DFT results

formula	symmetry	system	method	remark	result
Ca4Pd4Si3	C2/c	crystal structure from r²SCAN, cell edges b, c, a in order of increasing length	r2SCAN + SOC + Boltzmann transport with a constant relaxation time	the same calculation in r2SCAN missed its lab check on Hall coefficients for a constant mean free path	ordinary ⟨R_H⟩ (295 K, B → 0, orientation average) 3.63 ×10⁻¹⁰ m³/C
H-terminated Si0.5Ge0.5(100)-(2×1) (one H per dimer atom)	-	reaction Si-H* + Hf(NMe2)4 → Si-Hf(NMe2)3* + HNMe2 (Hf(NMe2)4 = tetrakis(dimethylamido)hafnium), surface cell area 1.22 nm²	optB88-vdW//r2SCAN+rVV10	r2SCAN+rVV10 missed its lab check on barriers; a lower path may exist; one random arrangement of the alloy	activation energy E_a referenced to the adsorbed state 0.56 eV; TS energy relative to separated reactants -0.31 eV
otherwise H-terminated Si(001)-(2×1)	-	reaction Ga(C2H5)3(g) → Ga(C2H5)2* + C2H5* (dissociative adsorption) at the two atoms of one dimer (bare Si and bare Si), 2.36 nm² supercell	r2SCAN+rVV10	not checked against measurements	energy of adsorption before reaction, with negative values for bound states -1.18 eV; E_rxn (product vs. separated reactants) -3.16 eV
amorphous InGaZnO4 of low density (4.75 g/cm³)	-	O atom (neighbours Zn at 1.89 Å (which has 4 O), In at 2.07 Å (5 O), In at 2.23 Å (5 O)), defect-free, quenched sample 6	r2SCAN ΔSCF	not checked against measurements; a learned potential made the glass	O 1s core-level binding energy shift relative to the O average in the defect-free film -0.69 eV